Q: What does PBEsol give for Sc5MnCu4 (space group P4/mmm)?
A: The a is 3.174 Å, the lattice constant c is 16.20 Å, the density is 5.432 g/cm³, the nearest-neighbor distance averaged over all atoms is 2.759 Å and the shortest interatomic distance is 2.730 Å.

Q: What does vdW-DF3-opt1 give for CsRbHg2 (space group P-1)?
A: The computed band gap is 0.00 eV.

Task: estimate the HSE06 result for Cd substituting for Mg in bridgmanite (MgSiO3) (space group Pnma) (1 in 8).
Answer: computed largest gap near EF 7.353 eV and computed highest occupied to lowest unoccupied eigenvalue gap 7.353 eV
Experimentally, undoped MgSiO3 (enstatite, Pbca) has a band gap of 8.8 eV (300 K, normal-incidence specular reflectance).

Q: What does LDA give for a Fe_Ni center in VNiP (space group P-62m) (substitution level 1/9) (remark: doubtful: it includes the strain energy of another functional's geometry)?
A: The ΔE_sub is -0.05 eV.

Task: estimate the PBEsol result for a Li_Fe (q = 0) center in LiAc2FeO6 (space group Fm-3m) (40 atoms per supercell) (remark: not the ground state).
Answer: computed largest gap near EF 0.439 eV and computed highest occupied to lowest unoccupied eigenvalue gap 0.000 eV

Task: estimate the LDA result for a Zn_Ga (q = 0) center in Zn3GaAlN4 (space group Cc) (36 atoms per supercell).
Answer: total magnetic moment per cell 0.989 μ_B and maximum local spin moment 0.316 μ_B

Q: What does r2SCAN give for IrPdSi2 (space group P21/m)?
A: The cell volume per atom is 14.6 A^3/atom.

Q: What does HSE06 give for a (100) slab of NbVB (space group I4/mmm) (6.6-Å-thick slab)?
A: The computed band gap is 0.00 eV.